DFT results

Compound, Symmetry, System, Functional, Result
HfSiC2, R3m, -, DFT-PBE, frequency of the lowest Γ-point optical mode (negative values denote imaginary frequencies) 131.2 1/cm
Al3B5Sb8, P3m1, -, PBE+D3(BJ), formation energy from the elements 0.44 eV atom⁻¹
ordered WSe1.5S0.5, -, "2D slab, biaxial strain ε_∥ = +1%", DFT-PBE, strain energy per atom 2.868 meV atom⁻¹; mean normal membrane stress (tension positive) 1.443 N/m
GaZnAlO4, R3m, constrained to the ScZnAlO4 lattice, DFT-PBEsol, frequency of the lowest Γ-point optical mode (negative values denote imaginary frequencies) 107.2 1/cm